Calculated properties

## ordered Si0.125Ge0.875O2 [P1]
r²SCAN results
mean electronic relative permittivity: 2.949
long-wavelength refractive index (mean over directions): 1.717

## Rb2ZrClI5 [I4mm]
PBEsol results
mean electronic relative permittivity: 4.454
long-wavelength refractive index (mean over directions): 2.110